Simulation summary

* rhombohedral sodium uranium sulfide Na7US6 (R3, rhombohedral): DFT-HSE06 calculated E_g 2.7 eV
* tetragonal iron gallium oxide FeGa2O4 (I41/amd, tetragonal): DFT-HSE06 calculated E_g 1.9 eV